{"compound": "TiNb3Co4Ni2Al2", "space_group": "Cm, No. 8", "method": "DFT (r2SCAN)", "remark": "doubtful: the cell and its end members may not have kept one structure", "energy of mixing ΔE_mix (reference states: Ti2Co2NiAl and Nb2Co2NiAl, both in space group Cmmm) [meV atom⁻¹]": 17.27}